Computed values

- bare Mo(110), ordered monolayer of the thiol C12H23F3S (R-SH → RS* + ½ H2, R = 12,12,12-trifluorododecyl), 4.77 molecules per nm², 1 per cell: r2SCAN+rVV10 on rev-vdW-DF2 geometries (remark: this kind of calculation missed its lab check; such changes were mostly too negative) work function shift ΔΦ on coating -0.86 eV